hydroxyl-covered wurtzite-type ZnO(0001) bearing 5.6 bridge-bonded OH groups per square nanometer, surface Zn atom (bonded to 4 O; 1.3 Å below the adsorbate-free surface's top heavy atom; one of 3 alike) beside the adsorbed product of the step O-H* + InEt3 → O-InEt2* + C2H6, adsorbed at a surface density of 0.92 × 10¹⁴ per cm² | PBEsol ΔSCF on r2SCAN+rVV10 geometries (remark: its lab check passed, but had no case like this; the slab has an unscreened polarization field; the slab's own field lowers the top's lines by roughly 0.2 eV against the substrate's; its calibration, in a metal, may not carry over; the product may have lower forms) | EB(Zn 2p3/2) (adsorbate-free surface E_vac = 0, calibrated to one experimental line) 1024.57 eV